| crystal | symmetry | functional | remark | result |
|---|---|---|---|---|
| C10H12As2O4 | P-1, no. 2 | rVV10 | without LO-TO splitting | top optical phonon 3102 cm-1 |
| Sc2Pd11AuIn2 intermetallic | I4/mmm, no. 139 | PET-OMat-S (machine-learned potential) | - | shear modulus (Hill average) 50.64 GPa; Young's modulus (Hill average) 135.5 GPa; elastic constant C11 217.7 GPa; elastic constant C12 78.69 GPa; elastic constant C13 122.1 GPa; elastic constant C33 171.6 GPa |